Computed values

Task: estimate the DFT (LDA) result for perovskite BaTiO3 ((001) film at -2% biaxial strain, space group P4mm, pseudocubic axes a ≤ b) (remark: the same calculation in r2SCAN+rVV10 missed its lab check; the cell is polar, so this may be a frozen ferroelectric's response; r2SCAN+rVV10 missed a lab check of how strain shifts anatase's soft mode).
Answer: a-axis soft-mode frequency 150 1/cm, soft-mode frequency (E ∥ b) 150 1/cm, soft-mode frequency (E ∥ c) 177 1/cm, relative weight of the soft mode in the phonon part of the permittivity (E ∥ a) 0.97, soft-mode fraction of the ionic dielectric constant along b 0.97 and c-axis soft-mode contribution normalized to the c-axis ionic dielectric constant 0.35

Task: estimate the DFT (LDA) result for perovskite SrTiO$_{3}$ with 3 Sr replaced by Ba in a supercell of 4 formula units (lowest arrangement found, (001) film at +3% biaxial strain, space group Pmm2, pseudocubic axes a ≤ b) (remark: the same calculation in r2SCAN+rVV10 missed its lab check; for one orientation of the dopants; the cell is polar, so this may be a frozen ferroelectric's response; r2SCAN+rVV10 missed a lab check of how strain shifts anatase's soft mode; omits the quantum motion that keeps real SrTiO3 non-polar).
Answer: a-axis soft-mode frequency 72 1/cm, soft-mode frequency (E ∥ b) 72 1/cm, soft-mode frequency (E ∥ c) 163 1/cm, relative weight of the soft mode in the phonon part of the permittivity (E ∥ a) 0.12, soft-mode fraction of the ionic dielectric constant along b 0.12 and c-axis soft-mode contribution normalized to the c-axis ionic dielectric constant 0.12

Q: What does DFT (PBEsol) give for rutile TiO$_{2}$ with 1 Ti replaced by Ta and 1 O by N in a supercell of 8 formula units (lowest in energy of the arrangements tried, relaxed to σ$_{ij}$ = 0, Cm space group, indexed on the ideal rutile cell with a ≤ b) (remark: the same calculation in r2SCAN+rVV10 missed its lab check; the cell is polar, so this may be a frozen ferroelectric's response; undoped rutile TiO2 comes out much too soft)?
A: The a-axis soft-mode frequency is 26 1/cm, the soft-mode frequency (E ∥ b) is 26 1/cm, the soft-mode frequency (E ∥ c) is 75 1/cm, the relative weight of the soft mode in the phonon part of the permittivity (E ∥ a) is 0.13, the soft-mode fraction of the ionic dielectric constant along b is 0.13 and the c-axis soft-mode contribution normalized to the c-axis ionic dielectric constant is 0.12.

Task: estimate the r²SCAN+rVV10 result for In-doped anatase TiO$_{2}$ with 1 In on the Ti sublattice and 1 Li at interstitial sites per 8 f.u. (configuration: lowest energy found, stress: zero, space group: Cm, axes: ideal anatase with a ≤ b) (remark: this method missed its lab check; the cell is polar, so this may be a frozen ferroelectric's response).
Answer: a-axis soft-mode frequency 124 1/cm, soft-mode frequency (E ∥ b) 52 1/cm, soft-mode frequency (E ∥ c) 124 1/cm, relative weight of the soft mode in the phonon part of the permittivity (E ∥ a) 0.21, soft-mode fraction of the ionic dielectric constant along b 0.28 and c-axis soft-mode contribution normalized to the c-axis ionic dielectric constant 0.16

Task: estimate the r²SCAN+rVV10 result for rutile TiO2 with 1 Ge for Ti in 8 formula units ((110) film clamped to the lattice of RuO2, space group Cm, the ideal rutile cell's axes a ≤ b) (remark: this method missed its lab check; for one orientation of the dopants; the cell is polar, so this may be a frozen ferroelectric's response; r2SCAN+rVV10 missed a lab check of how strain shifts anatase's soft mode; undoped rutile TiO2 comes out much too soft).
Answer: a-axis soft-mode frequency 39 1/cm, soft-mode frequency (E ∥ b) 39 1/cm, soft-mode frequency (E ∥ c) 85 1/cm, relative weight of the soft mode in the phonon part of the permittivity (E ∥ a) 0.12, soft-mode fraction of the ionic dielectric constant along b 0.12 and c-axis soft-mode contribution normalized to the c-axis ionic dielectric constant 0.26

Task: estimate the r²SCAN+rVV10 result for an anatase TiO$_{2}$ supercell of 8 formula units with 1 Y substituting for Ti and 1 Cl for O (configuration: lowest energy found, stress: zero, space group: Cm, axes: ideal anatase with a ≤ b) (remark: this method missed its lab check; functionals give different space groups; the cell is polar, so this may be a frozen ferroelectric's response).
Answer: a-axis soft-mode frequency 30 1/cm, soft-mode frequency (E ∥ b) 142 1/cm, soft-mode frequency (E ∥ c) 336 1/cm, relative weight of the soft mode in the phonon part of the permittivity (E ∥ a) 0.63, soft-mode fraction of the ionic dielectric constant along b 0.16 and c-axis soft-mode contribution normalized to the c-axis ionic dielectric constant 0.19

Q: What does DFT (LDA) give for perovskite BaTiO3 with 3 Sn for Ti in 8 formula units (one quasi-random cell, stress-free, space group Cm, pseudocubic axes a ≤ b ≤ c) (remark: the same calculation in r2SCAN+rVV10 missed its lab check; the cell is polar, so this may be a frozen ferroelectric's response)?
A: The a-axis soft-mode frequency is 147 1/cm, the soft-mode frequency (E ∥ b) is 223 1/cm, the soft-mode frequency (E ∥ c) is 223 1/cm, the relative weight of the soft mode in the phonon part of the permittivity (E ∥ a) is 0.12, the soft-mode fraction of the ionic dielectric constant along b is 0.28 and the c-axis soft-mode contribution normalized to the c-axis ionic dielectric constant is 0.28.

Task: estimate the DFT (LDA) result for perovskite SrTiO3 ((001) film clamped to the lattice of SrRuO3, space group P1, pseudocubic axes a ≤ b) (remark: the same calculation in r2SCAN+rVV10 missed its lab check; functionals disagree on how polar it is; the cell is polar, so this may be a frozen ferroelectric's response; its symmetry isn't settled; r2SCAN+rVV10 missed a lab check of how strain shifts anatase's soft mode; omits the quantum motion that keeps real SrTiO3 non-polar).
Answer: a-axis soft-mode frequency 18 1/cm, soft-mode frequency (E ∥ b) 18 1/cm, soft-mode frequency (E ∥ c) 72 1/cm, relative weight of the soft mode in the phonon part of the permittivity (E ∥ a) 0.21, soft-mode fraction of the ionic dielectric constant along b 0.23 and c-axis soft-mode contribution normalized to the c-axis ionic dielectric constant 0.54

Task: estimate the DFT (LDA) result for the Ruddlesden-Popper phase Sr$_{5}$Ti$_{4}$O$_{13}$ (stress-free, space group Ccce, the ideal Ruddlesden-Popper cell's axes a ≤ b) (remark: the same calculation in r2SCAN+rVV10 missed its lab check; functionals disagree on whether it's polar; the soft mode is very sensitive to the pseudopotentials).
Answer: a-axis soft-mode frequency 61 1/cm, soft-mode frequency (E ∥ b) 61 1/cm, soft-mode frequency (E ∥ c) 180 1/cm, relative weight of the soft mode in the phonon part of the permittivity (E ∥ a) 0.18, soft-mode fraction of the ionic dielectric constant along b 0.18 and c-axis soft-mode contribution normalized to the c-axis ionic dielectric constant 0.16

Q: What does DFT (PBEsol) give for a (111) superlattice composed of the perovskites SrTiO$_{3}$ and SrHfO$_{3}$ (2 and 2 cation planes in turn, stress-free, space group Pc, pseudocubic axes a ≤ b ≤ c) (remark: the same calculation in r2SCAN+rVV10 missed its lab check; omits the quantum motion that keeps real SrTiO3 non-polar)?
A: The a-axis soft-mode frequency is 92 1/cm, the soft-mode frequency (E ∥ b) is 71 1/cm, the soft-mode frequency (E ∥ c) is 71 1/cm, the relative weight of the soft mode in the phonon part of the permittivity (E ∥ a) is 0.32, the soft-mode fraction of the ionic dielectric constant along b is 0.11 and the c-axis soft-mode contribution normalized to the c-axis ionic dielectric constant is 0.11.

Q: What does r²SCAN+rVV10 give for anatase TiO2 with 1 Sc for Ti and 1 F for O in 8 formula units (lowest arrangement found, stress-free, space group Cmm2, the ideal anatase cell's axes a ≤ b) (remark: this method missed its lab check)?
A: The a-axis soft-mode frequency is 71 1/cm, the soft-mode frequency (E ∥ b) is 128 1/cm, the soft-mode frequency (E ∥ c) is 354 1/cm, the relative weight of the soft mode in the phonon part of the permittivity (E ∥ a) is 0.11, the soft-mode fraction of the ionic dielectric constant along b is 0.11 and the c-axis soft-mode contribution normalized to the c-axis ionic dielectric constant is 0.57.

Q: What does DFT (LDA) give for a periodic stack of TiO$_{2}$ and HfO$_{2}$ (001) layers sharing one rutile lattice (3 and 1 cation planes in turn, stress-free, space group Imma, the ideal rutile cell's axes a ≤ b) (remark: the same calculation in r2SCAN+rVV10 missed its lab check; undoped rutile TiO2 comes out much too soft)?
A: The a-axis soft-mode frequency is 179 1/cm, the soft-mode frequency (E ∥ b) is 179 1/cm, the soft-mode frequency (E ∥ c) is 64 1/cm, the relative weight of the soft mode in the phonon part of the permittivity (E ∥ a) is 0.64, the soft-mode fraction of the ionic dielectric constant along b is 0.64 and the c-axis soft-mode contribution normalized to the c-axis ionic dielectric constant is 0.35.

Q: What does DFT (PBEsol) give for TiO$_{2}$ in the rutile structure ((110) film at -0.5% biaxial strain, space group Imma, the ideal rutile cell's axes a ≤ b) (remark: the same calculation in r2SCAN+rVV10 missed its lab check; its symmetry isn't settled; r2SCAN+rVV10 missed a lab check of how strain shifts anatase's soft mode; undoped rutile TiO2 comes out much too soft)?
A: The a-axis soft-mode frequency is 113 1/cm, the soft-mode frequency (E ∥ b) is 113 1/cm, the soft-mode frequency (E ∥ c) is 79 1/cm, the relative weight of the soft mode in the phonon part of the permittivity (E ∥ a) is 0.56, the soft-mode fraction of the ionic dielectric constant along b is 0.56 and the c-axis soft-mode contribution normalized to the c-axis ionic dielectric constant is 0.39.

Task: estimate the DFT (LDA) result for SrTiO$_{3}$ in the perovskite structure with 1 La and 1 Al substituting for Sr and Ti, respectively, per 4 f.u. (energetically most favorable arrangement found, (001) epilayer at +2% biaxial strain, P1 space group, pseudocubic frame with a ≤ b) (remark: the same calculation in r2SCAN+rVV10 missed its lab check; functionals disagree on how polar it is; for one orientation of the dopants; the cell is polar, so this may be a frozen ferroelectric's response; its symmetry isn't settled; r2SCAN+rVV10 missed a lab check of how strain shifts anatase's soft mode; omits the quantum motion that keeps real SrTiO3 non-polar).
Answer: a-axis soft-mode frequency 27 1/cm, soft-mode frequency (E ∥ b) 27 1/cm, soft-mode frequency (E ∥ c) 137 1/cm, relative weight of the soft mode in the phonon part of the permittivity (E ∥ a) 0.30, soft-mode fraction of the ionic dielectric constant along b 0.39 and c-axis soft-mode contribution normalized to the c-axis ionic dielectric constant 0.17

Task: estimate the r²SCAN+rVV10 result for anatase TiO2 with 1 Al for Ti and 1 interstitial Li in 16 formula units (lowest arrangement found, stress-free, space group C2, the ideal anatase cell's axes a ≤ b) (remark: this method missed its lab check).
Answer: a-axis soft-mode frequency 215 1/cm, soft-mode frequency (E ∥ b) 215 1/cm, soft-mode frequency (E ∥ c) 96 1/cm, relative weight of the soft mode in the phonon part of the permittivity (E ∥ a) 0.18, soft-mode fraction of the ionic dielectric constant along b 0.18 and c-axis soft-mode contribution normalized to the c-axis ionic dielectric constant 0.11

Q: What does DFT (PBEsol) give for anatase TiO$_{2}$:Mg (2 Mg replacing Ti, 2 O vacancies, 8-formula-unit cell) (most stable arrangement identified, P21 cell fully relaxed at 0 GPa, ideal anatase axis convention with a ≤ b) (remark: the same calculation in r2SCAN+rVV10 missed its lab check; the anatase cell is probably only metastable; the anatase cell is partly reconstructed)?
A: The a-axis soft-mode frequency is 414 1/cm, the soft-mode frequency (E ∥ b) is 166 1/cm, the soft-mode frequency (E ∥ c) is 245 1/cm, the relative weight of the soft mode in the phonon part of the permittivity (E ∥ a) is 0.14, the soft-mode fraction of the ionic dielectric constant along b is 0.14 and the c-axis soft-mode contribution normalized to the c-axis ionic dielectric constant is 0.12.

Q: What does r²SCAN+rVV10 give for SrHfO$_{3}$ (perovskite, 8 f.u.) with 1 Al-for-Hf and 1 Nb-for-Hf substitutions (lowest-energy config. found, stress = 0, SG P$\bar{1}$, pseudocubic a ≤ b ≤ c) (remark: this method missed its lab check)?
A: The a-axis soft-mode frequency is 73 1/cm, the soft-mode frequency (E ∥ b) is 73 1/cm, the soft-mode frequency (E ∥ c) is 73 1/cm, the relative weight of the soft mode in the phonon part of the permittivity (E ∥ a) is 0.13, the soft-mode fraction of the ionic dielectric constant along b is 0.26 and the c-axis soft-mode contribution normalized to the c-axis ionic dielectric constant is 0.14.

Task: estimate the r²SCAN+rVV10 result for a rutile TiO$_{2}$ supercell (8 formula units) containing 1 oxygen vacancy and 1 Mg substituting for Ti ((001) epilayer, +2% biaxial strain, most stable atomic arrangement identified, sp. gr. Cm, ideal rutile crystal axes chosen so that a ≤ b) (remark: this method missed its lab check; functionals disagree on whether it's polar; the cell is polar, so this may be a frozen ferroelectric's response; r2SCAN+rVV10 missed a lab check of how strain shifts anatase's soft mode; undoped rutile TiO2 comes out much too soft).
Answer: a-axis soft-mode frequency 27 1/cm, soft-mode frequency (E ∥ b) 27 1/cm, soft-mode frequency (E ∥ c) 100 1/cm, relative weight of the soft mode in the phonon part of the permittivity (E ∥ a) 0.17, soft-mode fraction of the ionic dielectric constant along b 0.17 and c-axis soft-mode contribution normalized to the c-axis ionic dielectric constant 0.39

Q: What does DFT (PBEsol) give for RP-phase Sr$_{3}$Ti$_{2}$O$_{7}$ with 2 Zr_Ti per 2 f.u. (lowest arrangement found, stress-free, space group P21, the ideal Ruddlesden-Popper cell's axes a ≤ b) (remark: the same calculation in r2SCAN+rVV10 missed its lab check; functionals disagree on whether it's polar)?
A: The a-axis soft-mode frequency is 59 1/cm, the soft-mode frequency (E ∥ b) is 59 1/cm, the soft-mode frequency (E ∥ c) is 140 1/cm, the relative weight of the soft mode in the phonon part of the permittivity (E ∥ a) is 0.17, the soft-mode fraction of the ionic dielectric constant along b is 0.17 and the c-axis soft-mode contribution normalized to the c-axis ionic dielectric constant is 0.11.

Q: What does r²SCAN+rVV10 give for rock-salt MgO with 1 Be for Mg in 16 formula units ((001) film at -1% biaxial strain, space group Cm, pseudocubic axes a ≤ b) (remark: this method missed its lab check; r2SCAN+rVV10 missed a lab check of how strain shifts anatase's soft mode)?
A: The a-axis soft-mode frequency is 468 1/cm, the soft-mode frequency (E ∥ b) is 468 1/cm, the soft-mode frequency (E ∥ c) is 365 1/cm, the relative weight of the soft mode in the phonon part of the permittivity (E ∥ a) is 0.12, the soft-mode fraction of the ionic dielectric constant along b is 0.12 and the c-axis soft-mode contribution normalized to the c-axis ionic dielectric constant is 0.25.

Task: estimate the DFT (PBEsol) result for Y-doped SrHfO$_{3}$ perovskite with 1 Y on Hf sites and 1 interstitial hydrogen per 8 f.u. (lowest-energy config. found, stress = 0, SG P1, pseudocubic a ≤ b ≤ c) (remark: the same calculation in r2SCAN+rVV10 missed its lab check; the cell is polar, so this may be a frozen ferroelectric's response).
Answer: a-axis soft-mode frequency 122 1/cm, soft-mode frequency (E ∥ b) 194 1/cm, soft-mode frequency (E ∥ c) 58 1/cm, relative weight of the soft mode in the phonon part of the permittivity (E ∥ a) 0.11, soft-mode fraction of the ionic dielectric constant along b 0.10 and c-axis soft-mode contribution normalized to the c-axis ionic dielectric constant 0.15

Task: estimate the DFT (PBEsol) result for rutile TiO2 with 1 La for Ti and 1 interstitial H in 16 formula units (lowest arrangement found, stress-free, space group P1, the ideal rutile cell's axes a ≤ b) (remark: the same calculation in r2SCAN+rVV10 missed its lab check; the rutile cell is partly reconstructed; the rutile cell can't hold a distortion that may lower it; the cell is polar, so this may be a frozen ferroelectric's response; undoped rutile TiO2 comes out much too soft).
Answer: a-axis soft-mode frequency 107 1/cm, soft-mode frequency (E ∥ b) 43 1/cm, soft-mode frequency (E ∥ c) 43 1/cm, relative weight of the soft mode in the phonon part of the permittivity (E ∥ a) 0.20, soft-mode fraction of the ionic dielectric constant along b 0.29 and c-axis soft-mode contribution normalized to the c-axis ionic dielectric constant 0.26

Task: estimate the DFT (PBEsol) result for SrTiO$_{3}$ (perovskite, 4 f.u.) with 1 Al-for-Ti and 1 Nb-for-Ti substitutions (lowest-energy config. found, stress = 0, SG P4/m, pseudocubic a ≤ b ≤ c) (remark: the same calculation in r2SCAN+rVV10 missed its lab check; omits the quantum motion that keeps real SrTiO3 non-polar).
Answer: a-axis soft-mode frequency 88 1/cm, soft-mode frequency (E ∥ b) 88 1/cm, soft-mode frequency (E ∥ c) 77 1/cm, relative weight of the soft mode in the phonon part of the permittivity (E ∥ a) 0.69, soft-mode fraction of the ionic dielectric constant along b 0.69 and c-axis soft-mode contribution normalized to the c-axis ionic dielectric constant 0.92

Q: What does DFT (LDA) give for a (001) superlattice of rutile TiO2 and HfO2 (1 and 1 cation planes in turn, stress-free, space group Cmm2, the ideal rutile cell's axes a ≤ b) (remark: the same calculation in r2SCAN+rVV10 missed its lab check; the cell is polar, so this may be a frozen ferroelectric's response; undoped rutile TiO2 comes out much too soft)?
A: The a-axis soft-mode frequency is 186 1/cm, the soft-mode frequency (E ∥ b) is 186 1/cm, the soft-mode frequency (E ∥ c) is 292 1/cm, the relative weight of the soft mode in the phonon part of the permittivity (E ∥ a) is 0.40, the soft-mode fraction of the ionic dielectric constant along b is 0.40 and the c-axis soft-mode contribution normalized to the c-axis ionic dielectric constant is 0.95.

Q: What does DFT (PBEsol) give for a (100) superlattice of rutile TiO2 and ZrO2 (2 and 1 cation planes in turn, stress-free, space group Pnn2, the ideal rutile cell's axes) (remark: the same calculation in r2SCAN+rVV10 missed its lab check; the rutile cell can't hold a distortion that may lower it; the cell is polar, so this may be a frozen ferroelectric's response; undoped rutile TiO2 comes out much too soft)?
A: The a-axis soft-mode frequency is 168 1/cm, the soft-mode frequency (E ∥ b) is 160 1/cm, the soft-mode frequency (E ∥ c) is 246 1/cm, the relative weight of the soft mode in the phonon part of the permittivity (E ∥ a) is 0.36, the soft-mode fraction of the ionic dielectric constant along b is 0.27 and the c-axis soft-mode contribution normalized to the c-axis ionic dielectric constant is 0.61.

Q: What does DFT (LDA) give for TiO$_{2}$ in the rutile structure ((100) film clamped to the lattice of SnO2, space group Pnn2, the ideal rutile cell's axes) (remark: the same calculation in r2SCAN+rVV10 missed its lab check; the cell is polar, so this may be a frozen ferroelectric's response; r2SCAN+rVV10 missed a lab check of how strain shifts anatase's soft mode; undoped rutile TiO2 comes out much too soft)?
A: The a-axis soft-mode frequency is 158 1/cm, the soft-mode frequency (E ∥ b) is 175 1/cm, the soft-mode frequency (E ∥ c) is 284 1/cm, the relative weight of the soft mode in the phonon part of the permittivity (E ∥ a) is 0.49, the soft-mode fraction of the ionic dielectric constant along b is 0.66 and the c-axis soft-mode contribution normalized to the c-axis ionic dielectric constant is 0.82.

Q: What does DFT (LDA) give for anatase TiO$_{2}$ with 2 Ti replaced by Si in a supercell of 8 formula units (single quasirandom supercell with C2/m symmetry at zero stress, a ≤ b along the ideal anatase axes) (remark: the same calculation in r2SCAN+rVV10 missed its lab check)?
A: The a-axis soft-mode frequency is 180 1/cm, the soft-mode frequency (E ∥ b) is 224 1/cm, the soft-mode frequency (E ∥ c) is 224 1/cm, the relative weight of the soft mode in the phonon part of the permittivity (E ∥ a) is 0.19, the soft-mode fraction of the ionic dielectric constant along b is 0.25 and the c-axis soft-mode contribution normalized to the c-axis ionic dielectric constant is 0.21.

Q: What does DFT (PBEsol) give for La-doped anatase TiO$_{2}$ with 2 La on the Ti sublattice and 2 H at interstitial sites per 8 f.u. (lowest-energy arrangement identified, zero stress, space group P$\bar{1}$, ideal anatase cell setting with a ≤ b) (remark: the same calculation in r2SCAN+rVV10 missed its lab check; the anatase cell is partly reconstructed)?
A: The a-axis soft-mode frequency is 245 1/cm, the soft-mode frequency (E ∥ b) is 229 1/cm, the soft-mode frequency (E ∥ c) is 149 1/cm, the relative weight of the soft mode in the phonon part of the permittivity (E ∥ a) is 0.19, the soft-mode fraction of the ionic dielectric constant along b is 0.30 and the c-axis soft-mode contribution normalized to the c-axis ionic dielectric constant is 0.23.

Task: estimate the DFT (LDA) result for a (001) superlattice of perovskite SrTiO3 and LaAlO3 (2 and 2 cation planes in turn, stress-free, space group P4bm, pseudocubic axes a ≤ b) (remark: the same calculation in r2SCAN+rVV10 missed its lab check; omits the quantum motion that keeps real SrTiO3 non-polar).
Answer: a-axis soft-mode frequency 156 1/cm, soft-mode frequency (E ∥ b) 156 1/cm, soft-mode frequency (E ∥ c) 142 1/cm, relative weight of the soft mode in the phonon part of the permittivity (E ∥ a) 0.34, soft-mode fraction of the ionic dielectric constant along b 0.34 and c-axis soft-mode contribution normalized to the c-axis ionic dielectric constant 0.32

Task: estimate the DFT (LDA) result for Ga-doped SrTiO$_{3}$ perovskite with 1 Ga on Ti sites and 1 interstitial hydrogen per 8 f.u. (most stable configuration found, stress-free, Pm symmetry, pseudocubic setting (a ≤ b ≤ c)) (remark: the same calculation in r2SCAN+rVV10 missed its lab check; functionals disagree on whether it's polar; the cell is polar, so this may be a frozen ferroelectric's response; omits the quantum motion that keeps real SrTiO3 non-polar).
Answer: a-axis soft-mode frequency 121 1/cm, soft-mode frequency (E ∥ b) 109 1/cm, soft-mode frequency (E ∥ c) 66 1/cm, relative weight of the soft mode in the phonon part of the permittivity (E ∥ a) 0.23, soft-mode fraction of the ionic dielectric constant along b 0.44 and c-axis soft-mode contribution normalized to the c-axis ionic dielectric constant 0.49

Task: estimate the DFT (PBEsol) result for a periodic stack of TiO$_{2}$ and SiO$_{2}$ (100) layers sharing one rutile lattice (3/1 cation-layer sequence, stress-free, sp. gr. P2/m, ideal rutile axis convention) (remark: the same calculation in r2SCAN+rVV10 missed its lab check; undoped rutile TiO2 comes out much too soft).
Answer: a-axis soft-mode frequency 183 1/cm, soft-mode frequency (E ∥ b) 183 1/cm, soft-mode frequency (E ∥ c) 91 1/cm, relative weight of the soft mode in the phonon part of the permittivity (E ∥ a) 0.33, soft-mode fraction of the ionic dielectric constant along b 0.65 and c-axis soft-mode contribution normalized to the c-axis ionic dielectric constant 0.31

Task: estimate the DFT (LDA) result for a (001) MgO/BeO superlattice in the rock-salt structure (2 and 1 cation planes in turn, stress-free, space group Cmc21, pseudocubic axes a ≤ b) (remark: the same calculation in r2SCAN+rVV10 missed its lab check; the rock-salt cell is probably only metastable; functionals give different forms of the rock-salt cell; functionals give different space groups).
Answer: a-axis soft-mode frequency 298 1/cm, soft-mode frequency (E ∥ b) 271 1/cm, soft-mode frequency (E ∥ c) 189 1/cm, relative weight of the soft mode in the phonon part of the permittivity (E ∥ a) 0.49, soft-mode fraction of the ionic dielectric constant along b 0.45 and c-axis soft-mode contribution normalized to the c-axis ionic dielectric constant 0.93